Simulation summary

| crystal | symmetry | system | functional | remark | E$_{f}$ [eV] |
|---|---|---|---|---|---|
| InGa5AlSb7 | Cm | neutral Sb vacancy (site 5 of 7), 42-atom cell, from the pure elements | r2SCAN meta-GGA | doubtful | 2.1 |
| SrCaY4S8 | R3m, No. 160 | neutral S self-interstitial, 28-atom supercell, referenced to the pure elements | r2SCAN+rVV10 | - | 0.3 |
| SrRu2IrGa4 | R-3m | neutral Ga vacancy (4-fold site), 32-atom cell, from the pure elements | DFT (PBEsol) | - | 2.3 |
| LaIrCoSi2 | I-4m2 | neutral Co vacancy, 25-atom cell, from the pure elements | r2SCAN+rVV10 | - | 1.6 |
| W$_{2}$Mo$_{2}$S$_{5}$Te$_{3}$ | #156 | neutral W vacancy (next to 3 S and 3 Te), 48 atoms per supercell, pure elements as reference | MS1 | doubtful: it includes the strain energy of another functional's geometry | 3.3 |
| BiGaSnTe | #160 | neutral Bi on the Ga site, 28 atoms per supercell, pure elements as reference | HSE06+D3(BJ) | doubtful: it includes the strain energy of another functional's geometry | 0.8 |
| La5InAl4 | P4/mmm | neutral La vacancy (site 3 of 3), 40-atom cell, from the pure elements | MACE-MPA-0 (machine-learned potential) | - | 1.8 |
| FeSeS | #198 | neutral Se on the S site, 24 atoms per supercell, pure elements as reference | r2SCAN meta-GGA | - | 0.5 |
| MgPb$_{5}$S$_{2}$Se$_{4}$ | #2 | neutral Pb vacancy (next to 6 Se), 36 atoms per supercell, pure elements as reference | MACE-MPA-0 (machine-learned potential) | - | 1.3 |
| NbTi3O8 | Cm | neutral Ti vacancy (site 1 of 3), 36-atom cell, from the pure elements | optB88-vdW | doubtful: it includes the strain energy of another functional's geometry | 6.8 |
| Sn$_{3}$Ge$_{4}$Si$_{5}$ | #6 | neutral Si vacancy (site 5 of 5), 24 atoms per supercell, pure elements as reference | TPSS | doubtful: it includes the strain energy of another functional's geometry | 1.1 |
| PbHfO3 | Ima2 | neutral Pb vacancy, 30-atom cell, from the pure elements | DFT (PBEsol) | - | 3.8 |
| ScBiSb$_{2}$Se$_{6}$ | - | neutral Sb vacancy (3-fold site) in a sheet, 20 atoms per supercell, pure elements as reference | DFT-LDA | doubtful: it includes the strain energy of another functional's geometry | 2.7 |
| W$_{2}$TiVO$_{8}$ | #44 | neutral O vacancy (site 2 of 4), 36 atoms per supercell, pure elements as reference | DFT (PBEsol) | doubtful: the cell isn't fully relaxed | 5.2 |
| InGa3N4 | Pmm2 | neutral Ga vacancy (site 1 of 2), 32-atom cell, from the pure elements | optB88-vdW | doubtful: it includes the strain energy of another functional's geometry | 7.2 |
| ordered Sn$_{0.25}$Ge$_{0.3125}$Si$_{0.4375}$ | #156 | neutral Ge vacancy (site 5 of 5), 48 atoms per supercell, pure elements as reference | MACE-MPA-0 (machine-learned potential) | - | 0.6 |
| NbWMo$_{14}$ | #123 | neutral Mo vacancy (site 4 of 5), 32 atoms per supercell, pure elements as reference | HSE06 hybrid DFT | doubtful: it includes the strain energy of another functional's geometry | 4.2 |
| Sc$_{6}$In$_{2}$N | #225 | neutral H interstitial defect, 36 atoms per supercell, pure elements as reference | MACE-MPA-0 (machine-learned potential) | - | -0.8 |
| InGa$_{2}$N$_{2}$As | #44 | neutral Ga vacancy (next to 4 N), 30 atoms per supercell, pure elements as reference | DFT-LDA | doubtful: it includes the strain energy of another functional's geometry | 2.3 |
| FeB-type HfSi | - | neutral Si vacancy, supercell of 32 atoms, under silicon-rich conditions | DFT (PBEsol) | - | 2.8 |
| Ca2YCu9 | C2/m | neutral Ca vacancy, 36-atom cell, from the pure elements | DFT (PBEsol) | - | 1.1 |
| NaAsS2 | Cc | neutral Na vacancy, 32-atom cell, from the pure elements | SevenNet-0+D3(BJ) (machine-learned potential) | - | 2.9 |
| KGeCl3 | P-1 | neutral Ge interstitial, 30-atom cell, from the pure elements | DFT-LDA | doubtful: it includes the strain energy of another functional's geometry | 1.5 |
| YScPd$_{2}$ | #225 | neutral Pd on the Y site, 32 atoms per supercell, pure elements as reference | r2SCAN meta-GGA | doubtful | 0.8 |